Within DFT-r2SCAN, scheelite-type yttrium vanadate is found to have a mean surface energy of the equilibrium shape of 1.02 J/m², a flatness of the equilibrium shape of 1.28, an elongation of the equilibrium shape of 1, a sphericity of the equilibrium shape of 0.94 and a formation energy of a 5 nm particle of -3.174 eV per atom.
Within DFT-r2SCAN, trigonal Na3La2Th intermetallic (space group P-3m1, no. 164) (face: (0 0 1)) is found to have a mean surface energy of the equilibrium shape of 0.39 J/m², a share of the equilibrium shape on its main form of face of 49 %, a flatness of the equilibrium shape of 2.23, an elongation of the equilibrium shape of 1, a sphericity of the equilibrium shape of 0.81 and a formation energy of a 5 nm particle of 0.161 eV per atom.
tetragonal LaTeF (space group P4/nmm, no. 129) was studied in DFT-r2SCAN, where its mean surface energy of the equilibrium shape equals 0.40 J/m², its share of the equilibrium shape on its main form of face equals 55 %, its flatness of the equilibrium shape equals 2.06, its elongation of the equilibrium shape equals 1, its sphericity of the equilibrium shape equals 0.82 and its formation energy of a 5 nm particle equals -2.935 eV per atom.
Within DFT-r2SCAN, BaAlO(BO3) (space group Cccm) is found to have a mean surface energy of the equilibrium shape of 0.46 J/m², a share of the equilibrium shape on its main form of face of 46 %, a flatness of the equilibrium shape of 1.77, an elongation of the equilibrium shape of 2.14, a sphericity of the equilibrium shape of 0.74 and a formation energy of a 5 nm particle of -3.027 eV per atom.
hexagonal lithium niobite (LiNbO2) (space group P63/mmc, no. 194) was studied in DFT-r2SCAN, where its mean surface energy of the equilibrium shape equals 1.60 J/m², its share of the equilibrium shape on its main form of face equals 40 %, its flatness of the equilibrium shape equals 1.5, its elongation of the equilibrium shape equals 1, its sphericity of the equilibrium shape equals 0.87 and its formation energy of a 5 nm particle equals -2.476 eV per atom.
trigonal Tm2LiAsS2 (space group P-3m1, no. 164) was studied in DFT-r2SCAN, where its mean surface energy of the equilibrium shape equals 0.53 J/m², its share of the equilibrium shape on its main form of face equals 52 %, its flatness of the equilibrium shape equals 1.94, its elongation of the equilibrium shape equals 1, its sphericity of the equilibrium shape equals 0.80 and its formation energy of a 5 nm particle equals -1.900 eV per atom.
Within DFT-PBEsol, orthorhombic hafnium silicide (HfSi3) (space group Cmcm, no. 63) is found to have a mean surface energy of the equilibrium shape of 1.45 J/m², a flatness of the equilibrium shape of 1.09, an elongation of the equilibrium shape of 1.03, a sphericity of the equilibrium shape of 0.94 and a formation energy of a 5 nm particle of -0.255 eV per atom.
Within DFT-PBEsol, monoclinic ThNdP3Se (space group P21/m, no. 11) is found to have a mean surface energy of the equilibrium shape of 0.64 J/m², a share of the equilibrium shape on its main form of face of 47 %, a flatness of the equilibrium shape of 1.95, an elongation of the equilibrium shape of 1.09, a sphericity of the equilibrium shape of 0.81 and a formation energy of a 5 nm particle of -1.169 eV per atom.
Pr2ThCo4I (space group P-6m2) was studied in DFT-r2SCAN, where its mean surface energy of the equilibrium shape equals 0.72 J/m², its share of the equilibrium shape on its main form of face equals 53 % and its elongation of the equilibrium shape equals 1.
Th2N2ICl (space group P4mm) (face: (0 0 1)) was studied in r2SCAN+rVV10, where its mean surface energy of the equilibrium shape equals 0.51 J/m², its share of the equilibrium shape on its main form of face equals 69 %, its flatness of the equilibrium shape equals 4.85, its elongation of the equilibrium shape equals 1, its sphericity of the equilibrium shape equals 0.64 and its formation energy of a 5 nm particle equals -2.128 eV per atom.
rock-salt lanthanum monoxide was studied in DFT-r2SCAN, where its mean surface energy of the equilibrium shape equals 0.91 J/m², its share of the equilibrium shape on its main form of face equals 67 %, its flatness of the equilibrium shape equals 1, its elongation of the equilibrium shape equals 1 and its formation energy of a 5 nm particle equals -2.925 eV per atom.
tetragonal Sm8Sr2S9F10 (space group I4/mmm, no. 139) was studied in DFT-r2SCAN, where its mean surface energy of the equilibrium shape equals 0.78 J/m², its share of the equilibrium shape on its main form of face equals 38 %, its flatness of the equilibrium shape equals 1.38, its elongation of the equilibrium shape equals 1, its sphericity of the equilibrium shape equals 0.88 and its formation energy of a 5 nm particle equals -3.272 eV per atom.